DFT results

[r2SCAN] amorphous mixed oxide of indium, gallium and zinc in the atomic proportions 4:2:3, O atom (bonded to 1 In, 2 Ga and 1 Zn; 2.90 Å from the defect) at an O vacancy holding one H (charge -1; as H on metal; the missing O was bonded to 3 In; nearest metals In at 1.7 Å, In at 2.1 Å, In at 2.3 Å, Ga at 3.0 Å and Zn at 3.1 Å) (remark: not checked against measurements; a learned potential made the glass; it may ionize in a larger cell; metals trap two of the electrons, and in HSE06 such forms are almost never as stable as charge +1; without the cell's charged background, about 0.2 eV higher per unit of positive charge; with the core hole its sign may differ): initial-state O 1s core-level shift (CLS) from the mean O binding energy in the defect-free film = 0.76 eV, ΔEB(O 1s, initial state) with respect to the same site in the defect-free cell = 0.06 eV
[r2SCAN] amorphous In-Ga-Zn oxide (In:Ga:Zn = 2:1:2), O atom (bonded to 2 In and 2 Zn; 3.56 Å from the defect) at interstitial H (charge -1; as a hydroxyl; nearest metals Zn at 2.6 Å, In at 2.7 Å, In at 2.7 Å, Zn at 2.9 Å and In at 2.9 Å) (remark: not checked against measurements; a learned potential made the glass; it may ionize in a larger cell; metals trap two of the electrons, and in HSE06 such forms are almost never as stable as charge +1; without the cell's charged background, about 0.2 eV higher per unit of positive charge; with the core hole its sign may differ): initial-state O 1s core-level shift (CLS) from the mean O binding energy in the defect-free film = 0.30 eV, ΔEB(O 1s, initial state) with respect to the same site in the defect-free cell = 0.02 eV
[r2SCAN] amorphous mixed oxide of indium, gallium and zinc in the atomic proportions 2:1:3, O atom (bonded to 1 In, 1 Ga and 2 Zn; 2.56 Å from the defect) at interstitial H (charge -1; as H on metal; nearest metals Ga at 1.6 Å, Ga at 2.0 Å, Zn at 2.6 Å, Zn at 3.1 Å and In at 3.3 Å) (remark: not checked against measurements; a learned potential made the glass; usually not the lowest form at this charge; without the cell's charged background, about 0.2 eV higher per unit of positive charge; with the core hole its sign may differ): initial-state O 1s core-level shift (CLS) from the mean O binding energy in the defect-free film = -0.63 eV, ΔEB(O 1s, initial state) with respect to the same site in the defect-free cell = -0.10 eV
[r2SCAN] amorphous InGaZnO4, O atom (bonded to 1 In, 1 Ga and 1 Zn; 2.76 Å from the defect) at an O vacancy holding two H (charge 0; as two H on metals; the missing O was bonded to 2 In and 1 Ga; nearest metals In at 2.0 Å, Ga at 2.0 Å, In at 2.9 Å, Ga at 3.6 Å and Ga at 3.9 Å) (remark: not checked against measurements; a learned potential made the glass; includes a lasting rearrangement of the glass; with the core hole its sign may differ): initial-state O 1s core-level shift (CLS) from the mean O binding energy in the defect-free film = -0.41 eV, ΔEB(O 1s, initial state) with respect to the same site in the defect-free cell = 0.13 eV